SiO2/Si(111), Si dangling bond (backed by three Si, a centre of the Pb family) near the interface, d_int = 0.9 Å (in Si, from interface #2) | r²SCAN (remark: one site in one model; one charge is only metastable; the same calculation in HSE06 failed its lab check) | transition level above valence band of Si (+1/0): -0.16 eV
trivalent Si center back-bonded to two Si atoms and one O atom near the Si(001)/HfSiO4 interface, 0.6 Å into the silicon from its lower (001) interface with HfSiO4 (interface 2) | TASK (remark: one site in one model; one charge is only metastable; a nearby site is lower; a lower state of another sort isn't counted; the same calculation in HSE06 failed its lab check) | transition level above valence band of Si (0/-1): 1.12 eV
three-coordinated Si dangling-bond site (all three neighbours Si) near the interface of Al2O3/SiO2 on a Si(001) substrate, 0.7 Å into the silicon from its lower (001) interface with SiO2 (interface 4) | TASK (remark: one site in one model; one charge is only metastable; the same calculation in HSE06 failed its lab check) | transition level above valence band of Si (+1/0): -0.32 eV
near-interface N vacancy in Si4O5N2/Si(001), 3.4 Å deep in the a-Si4O5N2 layer measured from interface 1, bonded to 3 Si | HISS (remark: one site in one model; the defect moves or rebonds away from this site; includes a wider rearrangement of the stack; the same calculation in HSE06 missed its lab check) | transition level above valence band of Si (+1/0): 1.27 eV
near-interface O vacancy with incorporated F in the HfO2/Si(001) stack, 0.3 Å into the amorphous HfO2 from interface 1, the upper (001) face of Si against HfO2 | TASK (remark: one site in one model; one charge is only metastable; the same calculation in HSE06 missed its lab check) | transition level above valence band of Si (+1/0): 1.52 eV | transition level above valence band of Si (+1/-1): 1.08 eV
interstitial H near the interface of Hf0.5Zr0.5O2/SiO2 on Si(001), 4.8 Å into the amorphous Hf0.5Zr0.5O2 from interface 2, the first interface of SiO2 with Hf0.5Zr0.5O2, bonded to 1 O at charge +1, bonded to 1 Hf + 2 Zr at charge -1 | HISS (remark: one site in one model; one charge is only metastable; the H stays a proton, with its electrons on the stack's own atoms; the same calculation in HSE06 missed its lab check) | transition level above valence band of Si (0/-1): -0.61 eV
near-interface N vacancy in Si3N4/Si(111), 3.6 Å deep in the a-Si3N4 layer measured from interface 2, bonded to 3 Si | HISS (remark: one site in one model; one charge is only metastable; the glass itself may hold the carrier; includes a wider rearrangement of the stack; its rebonding leaves an atom further out short of a bond; not converged with the cell's size; the same calculation in HSE06 missed its lab check) | transition level above valence band of Si (+1/-1): 1.45 eV
near-interface N vacancy in Si2N2O/Si(001), 4.6 Å deep in the a-Si2N2O layer measured from interface 2, bonded to 3 Si | r²SCAN (remark: one site in one model; one charge is only metastable; the same calculation in HSE06 missed its lab check) | transition level above valence band of Si (+1/0): 1.59 eV | transition level above valence band of Si (+1/-1): 1.10 eV
near-interface O vacancy in Al2O3/Si(001), in amorphous Al2O3, 5.4 Å from interface 1 (Al2O3 on the top Si(001) surface), site bonded to 4 Al | HISS (remark: one site in one model; a metastable level in HSE06; the same calculation in HSE06 missed its lab check) | transition level above valence band of Si (+1/0): 1.25 eV